r2SCAN+rVV10 run on monoclinic K2SiSe3 in C2/m finished: density ρ = 3.15 g cm⁻³, decomposition energy ΔEd (compound minus competing phases) = -16 meV atom⁻¹, atomization energy per atom = 3.59 eV atom⁻¹
r²SCAN run on Pd9Cu7 in Pm-3m finished: density ρ = 10.79 g cm⁻³, decomposition energy ΔEd (compound minus competing phases) = 20 meV atom⁻¹, atomization energy per atom = 4.10 eV atom⁻¹, total density of states (TDOS) at EF = 0.74 per eV per atom
r2SCAN+rVV10 run on tetragonal Cs2AgBiF6 (cesium silver bismuth fluoride) in I4/m finished: density ρ = 5.78 g cm⁻³, atomization energy per atom = 3.78 eV atom⁻¹
r²SCAN run on BaYCuS3 in Cmcm finished: density ρ = 4.61 g cm⁻³, decomposition energy ΔEd (compound minus competing phases) = -59 meV atom⁻¹, atomization energy per atom = 5.14 eV atom⁻¹
PBE run on AgMnF6 in P-1 finished: density ρ = 4.09 g cm⁻³, decomposition energy ΔEd (compound minus competing phases) = -46 meV atom⁻¹, atomization energy per atom = 3.56 eV atom⁻¹
r²SCAN run on monoclinic Ni2FeSe2 (nickel iron selenide) in C2 finished: density ρ = 7.04 g cm⁻³, atomization energy per atom = 4.02 eV atom⁻¹, total density of states (TDOS) at EF = 0.457 per eV per atom
r²SCAN run on monoclinic BaSrCaAs2 (barium strontium calcium arsenide) in P2_1/m finished: density ρ = 3.97 g cm⁻³, atomization energy per atom = 3.71 eV atom⁻¹
PBE run on rhombohedral PrCo6B3 (praseodymium cobalt boride) in R32 finished: density ρ = 7.95 g cm⁻³, decomposition energy ΔEd (compound minus competing phases) = 225 meV atom⁻¹, total density of states (TDOS) at EF = 0.83 per eV per atom
r2SCAN+rVV10 run on orthorhombic CsPO3 (cesium metaphosphate) in Pnma finished: density ρ = 3.71 g cm⁻³, decomposition energy ΔEd (compound minus competing phases) = 19 meV atom⁻¹, atomization energy per atom = 5.05 eV atom⁻¹
r²SCAN run on tetragonal V3Ge2Si4 in I4/mmm finished: density ρ = 5.74 g cm⁻³, decomposition energy ΔEd (compound minus competing phases) = 135 meV atom⁻¹, atomization energy per atom = 4.76 eV atom⁻¹, total density of states (TDOS) at EF = 0.39 per eV per atom
r²SCAN run on rhombohedral NiMnF6 (nickel manganese fluoride) in R-3 finished: density ρ = 4.14 g cm⁻³, decomposition energy ΔEd (compound minus competing phases) = -83 meV atom⁻¹, atomization energy per atom = 4.17 eV atom⁻¹
r2SCAN+U run on Na2CrO3 in C2/m finished: density ρ = 3.86 g cm⁻³